crystal & space group & theory & remark & result & expt. \\
\hline
CuAuGa4 & P4/mmm & r2SCAN meta-GGA & - & phonon cut-off frequency ν$_{max}$ 222 cm-1; arithmetic mean of the phonon frequencies 134 cm-1; first-moment Debye temperature 257 K; maximum phonon gap width Δω$_{max}$ 0 cm-1; ZPE 24.9 meV per atom; c$_V$(298 K) 0.267 kJ/(kg K) & - \\
La4Rh3 & I-43d & r2SCAN meta-GGA & - & phonon cut-off frequency ν$_{max}$ 142 cm-1; arithmetic mean of the phonon frequencies 79 cm-1; first-moment Debye temperature 152 K; maximum phonon gap width Δω$_{max}$ 0 cm-1; ZPE 14.7 meV per atom; c$_V$(298 K) 0.199 kJ/(kg K) & - \\
LaFeSi & No. 129 & r2SCAN meta-GGA & - & phonon cut-off frequency ν$_{max}$ 335 cm-1; arithmetic mean of the phonon frequencies 179 cm-1; first-moment Debye temperature 343 K; maximum phonon gap width Δω$_{max}$ 25 cm-1; ZPE 33.2 meV per atom; c$_V$(298 K) 0.311 kJ/(kg K) & - \\
CoMnSeO6 & C2/c & r²SCAN+U & may be too low, without LO-TO splitting & phonon cut-off frequency ν$_{max}$ 728 cm-1 & - \\
RbMoO(PO$_4$)Cl & No. 129 & r²SCAN+U & - & phonon cut-off frequency ν$_{max}$ 1167 cm-1; frequency of the uppermost LO branch as q → 0 1167 cm-1; arithmetic mean of the phonon frequencies 397 cm-1; first-moment Debye temperature 761 K; maximum phonon gap width Δω$_{max}$ 307 cm-1; ZPE 73.8 meV per atom & - \\
BaTi$_2$O$_5$ & No. 5 & r2SCAN meta-GGA & - & phonon cut-off frequency ν$_{max}$ 892 cm-1; frequency of the uppermost LO branch as q → 0 888 cm-1; arithmetic mean of the phonon frequencies 354 cm-1; first-moment Debye temperature 678 K; maximum phonon gap width Δω$_{max}$ 0 cm-1; ZPE 65.8 meV per atom & - \\
ScWF6 & R-3 & r²SCAN+U & - & phonon cut-off frequency ν$_{max}$ 654 cm-1; frequency of the uppermost LO branch as q → 0 654 cm-1; arithmetic mean of the phonon frequencies 275 cm-1; first-moment Debye temperature 528 K; maximum phonon gap width Δω$_{max}$ 73 cm-1; ZPE 51.2 meV per atom & - \\
Ni3RhAl4 & P4/mmm & r2SCAN meta-GGA & - & phonon cut-off frequency ν$_{max}$ 402 cm-1; arithmetic mean of the phonon frequencies 238 cm-1; first-moment Debye temperature 456 K; maximum phonon gap width Δω$_{max}$ 45 cm-1; ZPE 44.2 meV per atom; c$_V$(298 K) 0.457 kJ/(kg K) & - \\
skutterudite IrSb$_3$ & - & r2SCAN meta-GGA & - & phonon cut-off frequency ν$_{max}$ 225 cm-1; frequency of the uppermost LO branch as q → 0 212 cm-1; arithmetic mean of the phonon frequencies 148 cm-1; first-moment Debye temperature 283 K; maximum phonon gap width Δω$_{max}$ 0 cm-1; ZPE 27.5 meV per atom & Debye temperature = 303 K (skutterudite) \\
K$_3$GdAs$_2$S$_8$ & No. 15 & r²SCAN+rVV10 & - & phonon cut-off frequency ν$_{max}$ 469 cm-1; frequency of the uppermost LO branch as q → 0 467 cm-1; arithmetic mean of the phonon frequencies 188 cm-1; first-moment Debye temperature 361 K; maximum phonon gap width Δω$_{max}$ 115 cm-1; ZPE 35.0 meV per atom & - \\
K$_2$TeO$_3$ & No. 147 & r2SCAN meta-GGA & - & phonon cut-off frequency ν$_{max}$ 772 cm-1; frequency of the uppermost LO branch as q → 0 772 cm-1; arithmetic mean of the phonon frequencies 251 cm-1; first-moment Debye temperature 482 K; maximum phonon gap width Δω$_{max}$ 344 cm-1; ZPE 46.8 meV per atom & - \\
Mg$_2$GaTaN$_4$ & No. 31 & r2SCAN meta-GGA & - & phonon cut-off frequency ν$_{max}$ 852 cm-1; frequency of the uppermost LO branch as q → 0 842 cm-1; arithmetic mean of the phonon frequencies 412 cm-1; first-moment Debye temperature 790 K; maximum phonon gap width Δω$_{max}$ 57 cm-1; ZPE 76.6 meV per atom & - \\